Calculated properties

formula; space group; functional; energy of formation [eV/atom]
La7PBr12; R-3; r2SCAN+rVV10; -2.07
CsCuCdS2; Cmme; hybrid DFT (HSE06); -0.86
intermetallic Cu2ZrAl; P4/mmm; DFT (r2SCAN); -0.23
lanthanum molybdenum oxide La6MoO12; R-3; DFT (r2SCAN); -3.45
Ag2CdSiTeSe3; Cm; hybrid DFT (HSE06); -0.41
TiV(PO4)2; C2/m; r2SCAN+U; -2.73
intermetallic Sc2IrGa; P4/mmm; DFT (r2SCAN); -0.89
cadmium beryllium telluride CdBe4Te5; I-4; hybrid DFT (HSE06); -0.49
intermetallic RbPt4Sn12; Im-3; DFT (r2SCAN); -0.34
aluminum titanium nitride Al2Ti5N3; R-3m; DFT (r2SCAN); -1.42
double perovskite Ba2SmSbO6; -; hybrid DFT (HSE06); -2.70
Ca2Ge3O8; C2/m; r2SCANh; -2.37